{"compound": "adsorbed cyclo-C(CH2CH3)(O)CHCHCHCHCH on the (0001) surface of ruthenium", "method": "optB88-vdW//rev-vdW-DF2", "remark": "the same calculation in rev-vdW-DF2 missed its lab check", "E_f [CH4(g)/H2O(g)/H2(g) reference] [eV]": 5.68}
{"compound": "COH on the Si/Ti-terminated C54 TiSi2(131) surface (a < b < c setting)", "method": "optB88-vdW//rev-vdW-DF2", "remark": "the same calculation in rev-vdW-DF2 missed its lab check", "E_f [CH4(g)/H2O(g)/H2(g) reference] [eV]": 1.48}
{"compound": "CH2C on Al/Rh-terminated RhAl(110)", "method": "r2SCAN+rVV10//rev-vdW-DF2", "remark": "the same calculation in rev-vdW-DF2 missed its lab check", "reaction energy of formation from gaseous CH4 and gaseous H2 [eV]": 2.91}
{"compound": "O_i in a melt-quenched a-InGaZnO4 model, dT/dt = -3 K/ps during the quench", "system": "at a site where it rests at charge 0 as a peroxide ion, with O bonded to Ga at 1.89 Å, In at 2.19 Å, and O bonded to Zn at 1.96 Å, In at 2.25 Å, Ga at 2.33 Å, Fermi level at the conduction band minimum, against ½O2", "method": "HSE06 hybrid DFT", "remark": "a learned potential made the glass; not checked against measurements, and a related check on crystals missed; one site in one model", "formation energy at charge 0 [eV]": 1.04, "formation energy at charge -2 [eV]": -1.33}
{"compound": "star-C4 adsorbed on Rh(211)", "system": "star-C4: three bare carbon atoms around a fourth", "method": "optB88-vdW//rev-vdW-DF2", "remark": "the same calculation in rev-vdW-DF2 missed its lab check", "reaction energy of formation from gaseous CH4 and gaseous H2 [eV]": 6.77}
{"compound": "nitrogen incorporated in place of oxygen in an amorphous oxide of In, Ga and Zn in the atomic ratio 1:3:2", "system": "O site, original bond lengths 1.85 Å (Ga), 2.09 Å (In), 2.09 Å (In), Fermi energy at the CBM, relative to ½N2 and ½O2", "method": "HISS", "remark": "a learned potential made the glass; not checked against measurements, and a related check on crystals missed; a single hole may be bound too weakly; one site in one model", "formation energy at charge 0 [eV]": 4.81}
{"compound": "interstitial hydrogen near the interface between amorphous Al2O3 and the underlying amorphous SiO2", "system": "z = 3.5 Å into a-SiO2 (z = 0 at interface 2), nearest bonded atoms 1 O at q = +1 and 2 Al at q = -1, ε_F = ε_VBM of a-Al2O3, μ set by molecular H2", "method": "r2SCAN meta-GGA", "remark": "one site in one model; not converged with the cell's size; its depth differs with its charge; not checked against measurements", "formation energy of the defect with charge q = +1 [eV]": -1.99}
{"compound": "interstitial H near the interfaces of SiO2 on 4H-SiC(0001) and (000-1)", "system": "1.0 Å into the 4H-SiC from interface 1, the Si face, (0001), of 4H-SiC against SiO2, bonded to 1 C + 1 Si at charge +1, bonded to 3 Si at charge -1, Fermi level at the VBM of 4H-SiC, against H2 molecules", "method": "HSE06 hybrid DFT", "remark": "one site in one model; its depth differs with its charge; not checked against measurements", "formation energy of the defect with charge q = -1 [eV]": 4.10}
{"compound": "CH3C(N)NC(CH2)CH2O adsorbed on Cu(111)", "method": "r2SCAN+rVV10//rev-vdW-DF2", "remark": "the same calculation in rev-vdW-DF2 missed its lab check", "formation energy w.r.t. CH4(g) + H2O(g) + NH3(g) + H2(g) [eV]": 7.30}
{"compound": "Ir(c-CCHCHCHCH)(CH2CHCHCH2) adsorbate on the (211) facet of Ir", "method": "rev-vdW-DF2", "remark": "this method missed its lab check", "formation energy, ΔE_form, using solid Ir, CH4 gas and H2 gas as references [eV]": 5.85}
{"compound": "an O vacancy near the interface of Al2O3 on GaN(0001)", "system": "4.7 Å into the amorphous Al2O3 from interface 2, the N face, (000-1), of GaN against Al2O3, at a site bonded to 3 Al, Fermi level at the VBM of GaN, against O2 molecules", "method": "HISS", "remark": "one site in one model; not checked against measurements", "formation energy of the defect with charge q = +1 [eV]": 3.07, "formation energy of the defect with charge q = 0 [eV]": 6.55}
{"compound": "OH adsorbed on Al-terminated θ-CuAl2(001) precovered with 13.7 O per nm²", "system": "1.46 nm² cell", "method": "rev-vdW-DF2", "remark": "this method missed its lab check on clean surfaces; the surface itself rearranges; the layer rearranges into a lower form than its reference; the layer has a lower arrangement that the search missed; may include a further rebuilding of the surface", "reaction energy of formation from gaseous H2O and gaseous H2 [eV]": -2.23, "coverage-induced change in adsorption energy from the clean surface (positive if weaker) [eV]": -0.74}